Simulation summary

OH-terminated amorphous SiO2 (4.1 OH nm⁻²), band of the bend of CH bonded to two C and Ru (mixed with the C-C stretch of CH bonded to two C and Ru; the highest in wavenumber of 3 such; 2 modes per cell) at the reacting site before the step O-H* + O-Ru(EtCp)* → (O)2Ru* + EtCpH (earlier: Ru(EtCp)(dmpd) binds at O-H and loses dmpd as Hdmpd; dmpd = 2,4-dimethylpentadienyl), 1.5 nm² cell; GGA-PBEsol (remark: not checked against measurements; one small patch, and a learned potential made the glass; rough, from few k-points); infrared intensity (per cell, summed over both in-plane directions): 2.7 km/mol